Q: What does r2SCAN+rVV10 give for potassium lithium cadmium sulfide (KLiCdS2) in C2/m?
A: The hole mass (harmonic mean over directions) is 0.837 m_e.

Q: What does PET-OMat-S (machine-learned potential) give for the Li-Ir-Ni-Ga compound LiIrNiGa in F-43m?
A: The shear modulus (Hill average) is 67.61 GPa, the Young's modulus (Hill average) is 177.0 GPa, the elastic constant C11 is 209.8 GPa, the elastic constant C12 is 126.8 GPa, the elastic constant C44 is 93.76 GPa and the Poisson's ratio (Hill average) is 0.309.

Task: estimate the MACE-MPA-0 (machine-learned potential) result for MoCo4Pt in F-43m (+1% biaxial strain in the (001) plane).
Answer: volume 12.2 Å³/atom

Task: estimate the MACE-MPA-0 (machine-learned potential) result for the Ag-Cu compound AgCu8 in R-3.
Answer: volume 12.8 Å³/atom

Task: estimate the r2SCAN meta-GGA result for PdSiTe in Pca21 (+1% biaxial strain in the (100) plane).
Answer: energy relative to the unstrained cell 2.625 meV/atom and mean in-plane stress, positive in tension 1.982 GPa

Q: What does DFT (PBEsol) give for the Fe-Pt-Pd compound Fe4Pt3Pd in Pmmm?
A: The bulk modulus is 223 GPa.

Q: What does DSH give for C10H16N4O4 in P21/c (at 1 GPa)?
A: The computed smallest direct gap is 7.014 eV.

Task: estimate the r2SCAN meta-GGA result for PdBaSiGe2 in I4mm (+0.75% biaxial strain in the (001) plane).
Answer: strain normal to the (001) plane -0.600 %